First-principles data

the gas-phase protolysis RuCl4 + HCOOH → Ru(HCOO)Cl3 + HCl / ωB97X-V / Ru-O distance (new bond in the first product) 2.08 Å / Ru-O Mayer bond order (new bond in the first product) 1.08 / Hirshfeld charge on the Ru in the first product 0.60 e